DFT results

Formula & Space group & Method & Shortest distance from Ga to its first shell of neighbours [Å] & Longest distance from Ga to its first shell of neighbours [Å] \\
\hline
Ga$_{2}$Al$_{2}$SnO$_{8}$ & C2/m, No. 12 & DFT-r2SCAN & 1.925 & 2.077 \\
InGaAlN3 & Cm & DFT-PBEsol & 1.905 & 1.991 \\